First-principles data

Compound & Symmetry & Functional & Energy of formation [eV per atom] \\
\hline
Mg1 Rh1 Tl1 Zr1 & F4̄3m & r²SCAN+rVV10 & -0.3 \\
Li1 N4 Ti3 & Cmmm & r²SCAN & -1.7 \\